| Compound | System | Method | Remark | Polarisation switching barrier [meV per formula unit] |
|---|---|---|---|---|
| polar orthorhombic (space group No. 29) Hf$_{0.5}$Zr$_{0.5}$O$_{2}$ co-substituted with Al (6.25% of cation sites) and Ga (6.25% of cation sites) plus compensating O-site vacancies (3.12% of O sites) | zero pressure, single Hf$_{14}$Zr$_{14}$Al$_{2}$Ga$_{2}$O$_{62}$ SQS realization, lowest switching path found with all atoms free to move independently, 32 f.u. | DFT-r2SCAN | not checked against measurements; the polar phase is strongly distorted | 81.5 |